First-principles data

When a single Au atom adsorbed on Ag(111) at a biaxial strain of −1.5% is calculated with r2SCAN+rVV10, the shortest distance to an Ag atom at the most stable adsorption site is 2.69 Å, the height above the topmost atom of the clean surface at the most stable adsorption site is 2.09 Å, the net Bader charge at the lowest-energy adsorption site is -0.30 e, the adatom spin moment magnitude (Hirshfeld) at the preferred adsorption site is 0.00 μB and the energy in the hcp hollow less that in the fcc hollow is 0.009 eV.